Computed values

1. SrAs2O6 in P-31m, (10-11) surface: r²SCAN+rVV10 ionisation energy 7.17 eV
2. CoKO₂ (101) in No. 122: r2SCAN meta-GGA ionisation energy 3.12 eV
3. TeO3 in Fd-3m, (100) surface: r2SCAN meta-GGA ionisation energy 7.07 eV
4. YRhW3O12 in R-3, (01-12) surface: r2SCAN meta-GGA ionisation energy 7.00 eV
5. HfBaSe₃ (101) in No. 62: r²SCAN+rVV10 ionisation energy 5.20 eV
6. SnBeAsP (010) in No. 9: r2SCAN meta-GGA ionisation energy 5.24 eV
7. CsIBr2 in Pnma, (010) surface: r²SCAN+rVV10 ionisation energy 6.04 eV
8. Ca₃P₂ (calcium phosphide) in No. 167, (01-12) slab: r2SCAN meta-GGA ionisation energy 4.02 eV
9. RuCrNdSrO₆ (100) in No. 4: r2SCAN meta-GGA (remark: 4f levels left out) ionisation energy 4.73 eV
10. Li₃PO₄ (lithium phosphate) in No. 218, (110) slab: r2SCAN meta-GGA ionisation energy 5.58 eV
11. In2SbAs in P3m1, (11-20) surface: r²SCAN+rVV10 ionisation energy 4.83 eV
12. scandium aluminate perovskite (112) in No. 62: r2SCAN meta-GGA ionisation energy 6.84 eV
13. OsSe2 in Pa-3, (100) surface: r²SCAN+rVV10 ionisation energy 5.00 eV
14. Zr₂LiN₃ (0001) in No. 164: r2SCAN meta-GGA ionisation energy 3.55 eV
15. cubic cesium hexabromostannate (111): r²SCAN+rVV10 ionisation energy 6.52 eV
16. TiCu₂Cs₂Te₄ (010) in No. 21: r2SCAN meta-GGA ionisation energy 1.89 eV
17. monoclinic dinitrogen tetroxide (100): r²SCAN+rVV10 ionisation energy 7.80 eV
18. Ag2CdGeS4 in Pmn21, (010) surface: r2SCAN meta-GGA ionisation energy 5.70 eV
19. CdHg₂F₆ (131) in No. 64: r2SCAN meta-GGA ionisation energy 7.91 eV
20. SnInNaO₄ (001) in No. 91: r2SCAN meta-GGA ionisation energy 5.86 eV
21. HgRb₂P (0001) in No. 166: r²SCAN+rVV10 ionisation energy 4.12 eV
22. Cs₂SbICl₅ (101) in No. 123: r2SCAN meta-GGA ionisation energy 5.28 eV
23. VPaBa₂O₆ (111) in No. 225: r2SCAN meta-GGA ionisation energy 2.04 eV
24. ScAsS (210) in No. 62: r2SCAN meta-GGA ionisation energy 5.33 eV